DFT results

Compound  Symmetry  Method  Remark  Result
PdRb2P2  Cmcm, No. 63  r²SCAN+rVV10  -  largest phonon frequency in the Brillouin zone 504 cm⁻¹; DOS-weighted average phonon frequency ωav 151 cm⁻¹; Debye characteristic temperature from the first moment of the phonon spectrum 290 K; width of the widest forbidden frequency range between phonon bands 158 cm⁻¹; zero-point energy 28.1 meV per atom; constant-volume specific heat (Cv, 298 K) 0.345 J/g·K
tin(II) chloride fluoride  Pnma, No. 62  r²SCAN+rVV10  -  largest phonon frequency in the Brillouin zone 394 cm⁻¹; highest zone-center longitudinal optical phonon frequency 394 cm⁻¹; DOS-weighted average phonon frequency ωav 159 cm⁻¹; Debye characteristic temperature from the first moment of the phonon spectrum 305 K; width of the widest forbidden frequency range between phonon bands 0 cm⁻¹; zero-point energy 29.6 meV per atom
RuCu2Ba3O9  P-3m1, No. 164  r²SCAN  may be too low, without LO-TO splitting  largest phonon frequency in the Brillouin zone 601 cm⁻¹
antimony selenoiodide  Pnma, No. 62  r²SCAN+rVV10  -  largest phonon frequency in the Brillouin zone 223 cm⁻¹; highest zone-center longitudinal optical phonon frequency 223 cm⁻¹; DOS-weighted average phonon frequency ωav 105 cm⁻¹; Debye characteristic temperature from the first moment of the phonon spectrum 201 K; width of the widest forbidden frequency range between phonon bands 19 cm⁻¹; zero-point energy 19.5 meV per atom
CoLaSrO4  I4mm, No. 107  r²SCAN+U  -  largest phonon frequency in the Brillouin zone 749 cm⁻¹; highest zone-center longitudinal optical phonon frequency 691 cm⁻¹; DOS-weighted average phonon frequency ωav 312 cm⁻¹; Debye characteristic temperature from the first moment of the phonon spectrum 598 K; width of the widest forbidden frequency range between phonon bands 0 cm⁻¹; zero-point energy 58.0 meV per atom
Sn2Bi2Se5  P-3m1, No. 164  r²SCAN+rVV10  -  largest phonon frequency in the Brillouin zone 176 cm⁻¹; DOS-weighted average phonon frequency ωav 97 cm⁻¹; Debye characteristic temperature from the first moment of the phonon spectrum 185 K; width of the widest forbidden frequency range between phonon bands 0 cm⁻¹; zero-point energy 18.0 meV per atom; constant-volume specific heat (Cv, 298 K) 0.209 J/g·K
atokite (SnPd3)  -  r²SCAN  -  largest phonon frequency in the Brillouin zone 209 cm⁻¹; DOS-weighted average phonon frequency ωav 125 cm⁻¹; Debye characteristic temperature from the first moment of the phonon spectrum 240 K; width of the widest forbidden frequency range between phonon bands 0 cm⁻¹; zero-point energy 23.3 meV per atom; constant-volume specific heat (Cv, 298 K) 0.220 J/g·K
IrScBiO6  P-31c, No. 163  r²SCAN  may be too low, without LO-TO splitting  largest phonon frequency in the Brillouin zone 666 cm⁻¹